First-principles data

amorphous SiO$_{2}$ with a surface concentration of 1.4 free –OH sites/nm², etch step (*O)SiF3 + HF(g) + H2O(g) → *OH + H2O(g) + SiF4(g) (HF breaking the last Si-O back bond, with H2O as the proton's relay; once the site has reacted with 2 HF), at the Si atom initially coordinated to three F at 1.56, 1.57 and 1.58 Å and one O at 1.59 Å, breaking the 1.59 Å bond, 1.45 nm² supercell by r²SCAN+rVV10 (remark: not checked against measurements; one patch of a glass that a learned potential made; one site of one small amorphous model; the surface is metastable, as it has a lower form) -> co-adsorption energy of the two reactant molecules (negative if bound) -2.14 eV
the reaction SiHOC(CH3)(CHC(CH3)(O))* → acac* + SiH* on Ru(10-11), acac: acetylacetonate by RPBE//rev-vdW-DF2 (remark: not checked against measurements) -> energy of reaction with all species adsorbed separately -0.68 eV